DFT results

HISS predicts that an N dangling bond, backed by two Si, with its N atom replaced by O, near the Si(001)/Si<sub>2</sub>N<sub>2</sub>O interface (4.6 Å deep in a-Si<sub>2</sub>N<sub>2</sub>O, measured from interface 1) (remark: one site in one model; not checked against measurements) has a passivation reaction energy (negative if exothermic) exchanging atoms with O2 molecules and N2 molecules (Fermi level at mid-gap of Si) of -4.30 eV.